Simulation summary

We ran r²SCAN with spin–orbit coupling on NiPdCuAu [I-4m2] and found that its magnetocrystalline anisotropy constant is 0.023 MJ/m³ and its magnetocrystalline energy is 0.0080 meV per magnetic atom.

When ScCo4Ga3 [P4/mmm] is calculated with r²SCAN with spin–orbit coupling, the magnetocrystalline anisotropy constant is -0.25 MJ/m³ and the magnetocrystalline energy is -0.040 meV per magnetic atom.

When Fe2Pd8Si [C2/m] is calculated with r²SCAN with spin–orbit coupling, the magnetocrystalline anisotropy constant is 0.37 MJ/m³ and the magnetocrystalline energy is 0.18 meV per magnetic atom.

When FeRh4Ir4 [I4/mmm] is calculated with r²SCAN with spin–orbit coupling, the magnetocrystalline anisotropy constant is 5.84 MJ/m³ and the magnetocrystalline energy is 4.5 meV per magnetic atom.

We ran r²SCAN with spin–orbit coupling on MgNi2-type ZrFe2 and found that its magnetocrystalline anisotropy constant is -0.016 MJ/m³ and its magnetocrystalline energy is -0.0023 meV per magnetic atom.

When C6H12MnO14P2 [P-1] is calculated with r²SCAN with spin–orbit coupling, the magnetocrystalline anisotropy constant is 0.0048 MJ/m³ and the magnetocrystalline energy is 0.0096 meV per magnetic atom.

When ZnMnO2 [Pna21] is calculated with r²SCAN with spin–orbit coupling, the magnetocrystalline anisotropy constant is 0.0051 MJ/m³ and the magnetocrystalline energy is 0.0016 meV per magnetic atom.

When VNi6Zn [P4/mmm] is calculated with r²SCAN with spin–orbit coupling, the magnetocrystalline anisotropy constant is 0.037 MJ/m³ and the magnetocrystalline energy is 0.0034 meV per magnetic atom.

We ran r²SCAN with spin–orbit coupling on Co3Pt [Pmmm] and found that its magnetocrystalline anisotropy constant is 0.051 MJ/m³ and its magnetocrystalline energy is 0.0052 meV per magnetic atom. As measured, Co3Pt (phase not stated) has a magnetic anisotropy constant of 2 MJ/m³ (K1).

When HfVPt6 [P4/mmm] is calculated with r²SCAN with spin–orbit coupling, the magnetocrystalline anisotropy constant is 0.48 MJ/m³ and the magnetocrystalline energy is 0.37 meV per magnetic atom.

When Hf3Zr3FeSn2 [P-62m] is calculated with r²SCAN with spin–orbit coupling, the magnetocrystalline anisotropy constant is 0.59 MJ/m³ and the magnetocrystalline energy is 0.70 meV per magnetic atom.

When SrFeCmHfO6 [F-43m] is calculated with r²SCAN with spin–orbit coupling, the magnetocrystalline anisotropy constant is 0.20 MJ/m³ and the magnetocrystalline energy is 0.079 meV per magnetic atom.

When FePd6Sn [P4/mmm] is calculated with r²SCAN with spin–orbit coupling, the magnetocrystalline anisotropy constant is -0.11 MJ/m³ and the magnetocrystalline energy is -0.082 meV per magnetic atom.

We ran r²SCAN with spin–orbit coupling on TiCoIrGa [F-43m] and found that its magnetocrystalline anisotropy constant is 0.32 MJ/m³ and its magnetocrystalline energy is 0.11 meV per magnetic atom.

When CsNaTcF6 [P-31c] is calculated with r²SCAN with spin–orbit coupling, the magnetocrystalline anisotropy constant is 0.18 MJ/m³ and the magnetocrystalline energy is 0.20 meV per magnetic atom.

We ran r²SCAN with spin–orbit coupling on ZrMnAs [Pnma] and found that its magnetocrystalline anisotropy constant is 0.043 MJ/m³ and its magnetocrystalline energy is 0.013 meV per magnetic atom.

We ran r²SCAN with spin–orbit coupling on VCrRh6 [P-6m2] and found that its magnetocrystalline anisotropy constant is 0.28 MJ/m³ and its magnetocrystalline energy is 0.19 meV per magnetic atom.

When V6Sn2C [P-62m] is calculated with r²SCAN with spin–orbit coupling, the magnetocrystalline anisotropy constant is 0.20 MJ/m³ and the magnetocrystalline energy is 0.028 meV per magnetic atom.

We ran r²SCAN with spin–orbit coupling on HfFeZn2 [Cmcm] and found that its magnetocrystalline anisotropy constant is 1.74 MJ/m³, its magnetocrystalline energy is 0.67 meV per magnetic atom, its magnetic anisotropy field H_K is 12 T, its magnetic hardness parameter κ is 3.98 and its BH_max limit is 28 kJ/m³.

We ran r²SCAN with spin–orbit coupling on MnRh2Ga3 [P4/mmm] and found that its magnetocrystalline anisotropy constant is 1.18 MJ/m³ and its magnetocrystalline energy is 0.60 meV per magnetic atom.

We ran r²SCAN with spin–orbit coupling on La3MnNi8 [R3m] and found that its magnetocrystalline anisotropy constant is -0.064 MJ/m³ and its magnetocrystalline energy is -0.073 meV per magnetic atom.

We ran r²SCAN with spin–orbit coupling on Ti6Co5Rh [Immm] and found that its magnetocrystalline anisotropy constant is 0.0094 MJ/m³ and its magnetocrystalline energy is 0.0019 meV per magnetic atom.

When Sr2Ni15Zn2 [R-3m] is calculated with r²SCAN with spin–orbit coupling, the magnetocrystalline anisotropy constant is 2.03 MJ/m³, the magnetocrystalline energy is 0.21 meV per magnetic atom, the magnetic anisotropy field H_K is 15 T, the magnetic hardness parameter κ is 4.69 and the BH_max limit is 23 kJ/m³.

We ran r²SCAN with spin–orbit coupling on Mn5Sn [Cmmm] and found that its magnetocrystalline anisotropy constant is 0.22 MJ/m³ and its magnetocrystalline energy is 0.027 meV per magnetic atom.

When NbMnNiIr [Pmmm] is calculated with r²SCAN with spin–orbit coupling, the magnetocrystalline anisotropy constant is 1.94 MJ/m³, the magnetocrystalline energy is 0.67 meV per magnetic atom and the magnetic anisotropy field H_K is 8.3 T.

We ran r²SCAN with spin–orbit coupling on ScCr2Pd9 [P4/mmm] and found that its magnetocrystalline anisotropy constant is 0.055 MJ/m³ and its magnetocrystalline energy is 0.031 meV per magnetic atom.

When CoNi2B [Cmcm] is calculated with r²SCAN with spin–orbit coupling, the magnetocrystalline anisotropy constant is 0.040 MJ/m³ and the magnetocrystalline energy is 0.0092 meV per magnetic atom.

We ran r²SCAN with spin–orbit coupling on BiCr2SbO8 [Cmmm] and found that its magnetocrystalline anisotropy constant is 0.038 MJ/m³ and its magnetocrystalline energy is 0.016 meV per magnetic atom.

When Ni4Pt5Zn [P4/mmm] is calculated with r²SCAN with spin–orbit coupling, the magnetocrystalline anisotropy constant is -1.76 MJ/m³ and the magnetocrystalline energy is -0.37 meV per magnetic atom.

When Mn4GeS8 [R-3m] is calculated with r²SCAN with spin–orbit coupling, the magnetocrystalline anisotropy constant is -0.090 MJ/m³ and the magnetocrystalline energy is -0.035 meV per magnetic atom.

We ran r²SCAN with spin–orbit coupling on Hf3Co2In3 [P-62m] and found that its magnetocrystalline anisotropy constant is -0.79 MJ/m³ and its magnetocrystalline energy is -0.36 meV per magnetic atom.

When Ti2CrSi2 [P4/mbm] is calculated with r²SCAN with spin–orbit coupling, the magnetocrystalline anisotropy constant is 0.0072 MJ/m³ and the magnetocrystalline energy is 0.0032 meV per magnetic atom.